First-principles data

Within r²SCAN, PtBa6S in R-3, rhombohedral is found to have a total density of states (TDOS) at EF of 0.39 per eV per atom and an unrenormalized Sommerfeld coefficient γ0 of 7.36 mJ/(mol K²). Mg on Ge's site in zinc-blende GeSi in F-43m was studied in HSE06 (remark: further charges may be stable), where its (0/-) acceptor level above the valence band equals 0.38 eV, its (0/-) acceptor level below the conduction band equals 0.72 eV, its (-/2-) double acceptor level above the valence band equals 0.73 eV and its (-/2-) double acceptor level below the conduction band equals 0.36 eV. Within r²SCAN with HSE06 band edges, Ti_Bi in sillenite TiBi12O20 (defect formation energy minimized over growth conditions) (remark: further charges may be stable) is found to have a formation energy in the +1 charge state with the Fermi level at the valence band maximum of -0.91 eV. CuPt2Mg in I4/mmm, tetragonal was studied in r²SCAN, where its Vzz at the Pt nucleus equals 17.0 ×10²¹ V/m² and its (Vxx − Vyy)/Vzz at the Pt site equals 0.00. Ag4SrSb2 in R-3m, rhombohedral was studied in HSE06 + SOC, where its Seebeck coefficient at zero doping and 300 K with 1/τ(E) ∝ DOS(E) equals -4 uV/K. a silicon channel with an Al0.8Nb0.2O1.7 dielectric was studied in r²SCAN (remark: a learned potential made the glass; this method failed its lab check), where its volumetric mass density of the gate dielectric equals 3.214 g/cm^3 and its insulator's high-frequency relative permittivity ε∞ equals 2.945. Within r²SCAN, the 197Au Mössbauer spectrum of Sr4Au2N in I4/mmm is found to have a quadrupole splitting ΔEQ of Au of 0.93 mm/s, a Vzz at the Au nucleus of 8.73 ×10²¹ V/m² and a (Vxx − Vyy)/Vzz at the Au site of 0.00. Within r²SCAN, IrRh5B4 in C2/m, monoclinic is found to have a Vzz at the Ir nucleus of 9.55 ×10²¹ V/m², a (Vxx − Vyy)/Vzz at the Ir site of 0.96, a magnitude of the Ir quadrupole coupling constant of 188 MHz and a frequency of the uppermost Ir NQR line of 108 MHz. Within HSE06, Se_Ge in Ge2TeSe in R3m, rhombohedral (3a position with (x, y, z) = (0, 0, 0.17)) (remark: further charges may be stable) is found to have a (0/2-) transition level above the valence band of 0.10 eV, a (0/2-) transition level below the conduction band of 0.36 eV, a (2-/4-) transition level above the valence band of 0.33 eV and a (2-/4-) transition level below the conduction band of 0.12 eV. Within DD-RSH-CAM, Vac_O in BaZn3V2O10H2 in R-3m, rhombohedral (Wyckoff site 18h, x = 0.16, y = 0.84, z = 0.56) (remark: By its imaginary polar vibration the perfect crystal would distort at 0 K, and these numbers are for the undistorted form) is found to have a (2+/+) double donor level below the conduction band of 2.85 eV. Within r²SCAN+U, Pu3CoCs2O12 in P-1, triclinic is found to have a μ_0M_s of 0.33 T. In3IrBa in I4mm, tetragonal was studied in r²SCAN, where its Vzz at the Ir nucleus equals 2.76 ×10²¹ V/m² and its (Vxx − Vyy)/Vzz at the Ir site equals 0.00. Within r²SCAN, Sn3FeMn2 in Cmmm, orthorhombic is found to have a net magnetic moment μ of 0.00 μB per atom. Within r²SCAN+U shifted to the HSE06 gap, KGeWO5 in C2/c, monoclinic is found to have a direct absorption coefficient at 589 nm of 4.5 per μm. Sn4Cu3SrO12 in Im-3, cubic (calculated at 300 K) was studied in r²SCAN, where its phonon frequency at 50% of cumulative κ_lat (grain size 100 nm) equals 100 cm^-1 and its phonon frequency at 90% of cumulative κ_lat (grain size 100 nm) equals 224 cm^-1. Within r²SCAN+rVV10, the zinc tin arsenide (100)/indium arsenide (100) interface, lattice match 3 (remark: not checked against measurements) is found to have a valence band offset of ZnSnAs2 with respect to InAs of 0.17 eV. SnMnCu2Te4 in I-42m, tetragonal was studied in r²SCAN + SOC, where its local orbital moment on Mn with [0 −0.18 1] as the spin quantisation axis equals 0.027 Bohr magnetons and its orbital magnetic moment of manganese with spins along the a axis equals 0.023 Bohr magnetons. Within r²SCAN + SOC, Au2PtPd9 in P4/mmm, tetragonal is found to have a m_orb(Pt) for M ∥ c of 0.207 Bohr magnetons, a Pt orbital moment for magnetization along [110] of 0.253 Bohr magnetons and an Au orbital moment for magnetization along [110] of 0.025 Bohr magnetons. La5FePb3 in P63/mcm was studied in r²SCAN, where its mean spins by Hirshfeld partitioning (Fe) equals 2.30 μB. Ir2Ni3 in R-3m, rhombohedral was studied in r²SCAN, where its b* (CIELAB color) equals -1. Within r²SCAN, Ni2Y5Ge in I4/mcm, tetragonal is found to have a number of electrons per f.u. not assigned to any atom of 0.13. Electrons as charge carriers in CuZrSiP in P4/nmm, tetragonal was studied in HSE06 + SOC, where its S (300 K, doping 1e+18 cm⁻³) equals -4 uV/K, its S (300 K, doping 1e+19 cm⁻³) equals -4 uV/K, its S (300 K, doping 1e+20 cm⁻³) equals -4 uV/K and its S (300 K, doping 1e+21 cm⁻³) equals -4 uV/K. Interstitial H in NaAgZnF4 in Imma (in the growth that favours it most) was studied in r²SCAN with HSE06 band edges, where its formation energy in the +1 charge state with the Fermi level at the valence band maximum equals -0.46 eV. Ca_i in MgCa5Te6 in C2/m, monoclinic was studied in r²SCAN+rVV10 with HSE06 band edges (remark: further charges may be stable), where its unpaired electron number in the q = +2 state equals 0.00 and its unpaired electron number in the q = +1 state equals 1.